Computed values

glassy Ni$_{61}$Au$_{22}$P$_{17}$; r²SCAN (remark: a learned potential made the glass; the alloy has partly unmixed); harmonic heat capacity (100 K): 0.175 J/(g K); harmonic heat capacity (150 K): 0.223 J/(g K); harmonic heat capacity (200 K): 0.249 J/(g K); harmonic heat capacity (250 K): 0.263 J/(g K); harmonic heat capacity (300 K): 0.272 J/(g K); harmonic heat capacity (400 K): 0.282 J/(g K)
As$_{19}$S$_{44}$Se$_{37}$ glass; r²SCAN+rVV10 (remark: a learned potential made the glass); harmonic heat capacity (100 K): 0.267 J/(g K); harmonic heat capacity (150 K): 0.328 J/(g K); harmonic heat capacity (200 K): 0.363 J/(g K); harmonic heat capacity (250 K): 0.384 J/(g K); harmonic heat capacity (300 K): 0.398 J/(g K); harmonic heat capacity (400 K): 0.412 J/(g K)
glassy Fe$_{75}$B$_{18}$Co$_{7}$; r²SCAN (remark: a learned potential made the glass); harmonic heat capacity (500 K): 0.490 J/(g K); harmonic heat capacity (600 K): 0.498 J/(g K)
amorphous Sb12Te49Se39; r²SCAN+rVV10 (remark: a learned potential made the glass); harmonic heat capacity (100 K): 0.188 J/(g K); harmonic heat capacity (150 K): 0.209 J/(g K); harmonic heat capacity (200 K): 0.218 J/(g K); harmonic heat capacity (250 K): 0.222 J/(g K); harmonic heat capacity (300 K): 0.225 J/(g K); harmonic heat capacity (400 K): 0.227 J/(g K)
amorphous Zr61Si39; r²SCAN (remark: a learned potential made the glass); harmonic heat capacity (500 K): 0.362 J/(g K); harmonic heat capacity (600 K): 0.365 J/(g K)
Sb$_{57}$Te$_{28}$Se$_{15}$ glass; r²SCAN+rVV10 (remark: a learned potential made the glass); harmonic heat capacity (500 K): 0.211 J/(g K); harmonic heat capacity (600 K): 0.212 J/(g K)
Si$_{55}$H$_{45}$ glass (1.650 g/cc); r²SCAN+rVV10 (remark: a learned potential made the glass); harmonic heat capacity (500 K): 1.18 J/(g K); harmonic heat capacity (600 K): 1.24 J/(g K)
amorphous Nb78La8Ta8Si6 oxide; r²SCAN+rVV10 (remark: a learned potential made the glass); harmonic heat capacity (100 K): 0.192 J/(g K); harmonic heat capacity (150 K): 0.285 J/(g K); harmonic heat capacity (200 K): 0.357 J/(g K); harmonic heat capacity (250 K): 0.411 J/(g K); harmonic heat capacity (300 K): 0.452 J/(g K); harmonic heat capacity (400 K): 0.506 J/(g K)